DFT results

Within GGA-PBE, tetragonal Ba2O6PbZr in P4/mmm, no. 123 (P4/mmm ordering, 33% unlike pairs) is found to have a density ρ of 7.047 g/cm^3 and an average nearest-neighbor distance ⟨dNN⟩ of 2.301 angstrom.
trigonal Co6Ir in P-3m1, no. 164 was studied in GGA-PBEsol, where its density ρ equals 11.63 g/cm^3, its average nearest-neighbor distance ⟨dNN⟩ equals 2.440 angstrom, its unit cell dimension a equals 2.539 angstrom, its unit cell dimension c equals 27.90 angstrom and its mean distance between the iridium site and the 12 closest atoms equals 2.564 angstrom.
Within GGA-PBE, trigonal GeSn2 in P-3m1, no. 164 is found to have a density ρ of 5.313 g/cm^3, an average nearest-neighbor distance ⟨dNN⟩ of 2.702 angstrom, a unit cell dimension a of 4.498 angstrom, a unit cell dimension c of 11.06 angstrom and a mean distance between the tin site and the 4 closest atoms of 2.778 angstrom.
Within GGA-PBE, orthorhombic Pb3SSeTe in Imm2, no. 44 is found to have a density ρ of 5.700 g/cm^3, an average nearest-neighbor distance ⟨dNN⟩ of 2.960 angstrom, a unit cell dimension a of 4.922 angstrom, a length of lattice vector b of 4.934 angstrom, a unit cell dimension c of 20.64 angstrom and a mean distance between the lead site and the 4 closest atoms of 3.009 angstrom.
Within r²SCAN, Na3AsSe3 in R3c is found to have a density ρ of 3.610 g/cm^3, an average nearest-neighbor distance ⟨dNN⟩ of 2.630 angstrom, a unit cell dimension a of 11.88 angstrom, a unit cell dimension c of 8.595 angstrom and a mean distance between the sodium site and the 3 closest atoms of 2.954 angstrom.
Within PBE+D3(BJ), trigonal S2Se2TaW in P3m1, no. 156 is found to have a density ρ of 8.432 g/cm^3, an average nearest-neighbor distance ⟨dNN⟩ of 2.480 angstrom, a unit cell dimension a of 3.289 angstrom, a unit cell dimension c of 12.34 angstrom and a mean distance between the tungsten site and the 6 closest atoms of 2.485 angstrom.
Y6GaAlN8 in C2/m was studied in GGA-PBEsol, where its density ρ equals 5.956 g/cm^3, its average nearest-neighbor distance ⟨dNN⟩ equals 2.315 angstrom, its unit cell dimension a equals 21.44 angstrom, its length of lattice vector b equals 3.346 angstrom, its unit cell dimension c equals 5.793 angstrom and its β (conventional cell) equals 95.14 deg.
zinc-blende Si0.5Sn0.5 (under an applied pressure of 2 GPa) was studied in r²SCAN, where its density ρ equals 4.614 g/cm^3, its average nearest-neighbor distance ⟨dNN⟩ equals 2.579 angstrom and its minimum Sn–neighbor distance d_min equals 2.579 angstrom.
Within GGA-PBEsol, hexagonal ordered Zn0.75Hg0.25Te in P63mc, no. 186 is found to have a density ρ of 6.403 g/cm^3, an average nearest-neighbor distance ⟨dNN⟩ of 2.651 angstrom, a unit cell dimension a of 8.705 angstrom, a unit cell dimension c of 7.170 angstrom and a mean distance between the mercury site and the 4 closest atoms of 2.798 angstrom.
Within r²SCAN, In2CuSn3 in P63/mmc is found to have a density ρ of 7.072 g/cm^3, an average nearest-neighbor distance ⟨dNN⟩ of 2.835 angstrom, a unit cell dimension a of 4.392 angstrom, a unit cell dimension c of 18.25 angstrom and a mean distance between the indium site and the 8 closest atoms of 3.103 angstrom.
Within GGA-PBEsol, alpha-Ga2O3 in R-3c is found to have a density ρ of 6.412 g/cm^3, an average nearest-neighbor distance ⟨dNN⟩ of 1.931 angstrom, a unit cell dimension a of 5.000 angstrom, a unit cell dimension c of 13.45 angstrom and a minimum Ga–neighbor distance d_min of 1.931 angstrom. Measurements on it find a density of 6.44 g/cm³ (alpha) and a = 4.982, c = 13.439 Å (corundum).
CdI2-type vanadium dichloride was studied in PBE+D3(BJ) (remark: not the ground state), where its density ρ equals 3.204 g/cm^3, its average nearest-neighbor distance ⟨dNN⟩ equals 2.472 angstrom, its unit cell dimension a equals 3.606 angstrom, its unit cell dimension c equals 5.607 angstrom and its mean distance between the chlorine site and the 3 closest atoms equals 2.472 angstrom. Measurements on it find a density of 3.09 g/cm³ (293 K) and a = 3.6, c = 5.83 Å (CdI2 type, X-ray powder diffraction).
orthorhombic CoFeNi2 in Pmmm, no. 47 was studied in GGA-PBEsol, where its density ρ equals 9.104 g/cm^3, its average nearest-neighbor distance ⟨dNN⟩ equals 2.422 angstrom, its unit cell dimension a equals 2.439 angstrom, its length of lattice vector b equals 3.551 angstrom, its unit cell dimension c equals 4.890 angstrom and its mean distance between the nickel site and the 12 closest atoms equals 2.465 angstrom.
Within GGA-PBEsol, orthorhombic O4SiTe in Cmmm, no. 65 is found to have a density ρ of 5.551 g/cm^3, an average nearest-neighbor distance ⟨dNN⟩ of 1.866 angstrom, a unit cell dimension a of 6.662 angstrom, a length of lattice vector b of 6.687 angstrom, a unit cell dimension c of 2.951 angstrom and a mean distance between the silicon site and the 6 closest atoms of 1.835 angstrom.
Nb5P6 in P63/mcm was studied in DFT-LDA, where its density ρ equals 6.058 g/cm^3, its average nearest-neighbor distance ⟨dNN⟩ equals 2.475 angstrom, its unit cell dimension a equals 5.985 angstrom, its unit cell dimension c equals 11.49 angstrom and its mean distance between the phosphorus site and the 5 closest atoms equals 2.493 angstrom.
tetragonal O6ReW in P4/mmm, no. 123 was studied in GGA-PBE, where its density ρ equals 7.014 g/cm^3, its average nearest-neighbor distance ⟨dNN⟩ equals 1.893 angstrom, its unit cell dimension a equals 3.806 angstrom, its unit cell dimension c equals 7.616 angstrom and its mean distance between the rhenium site and the 6 closest atoms equals 1.894 angstrom.